BaZn3Ga4 [P4/mmm, tetragonal], germanium incorporated on the gallium sublattice, 1 in every 16 substituted / PBEsol / density of states within about 0.4 eV of the Fermi energy 0.359 states/eV per atom